Computed values

Formula, Case, Functional, "dTS(Mo-C), breaking bond [Å]", Magnitude of the TS imaginary frequency with the slab atoms held fixed [1/cm], net QTAIM charge on the adsorbate in the transition state [e], ZPE correction to the forward barrier [eV]
reaction Mo(CH2CHCH2)Cp(CO)2* → MoCp(CO)2* + CH2CHCH2* on Mo(321) precovered with 10.8 H per nm², supercell area of 1.67 nm², rev-vdW-DF2, 3.39, 37, -2.09, 0.11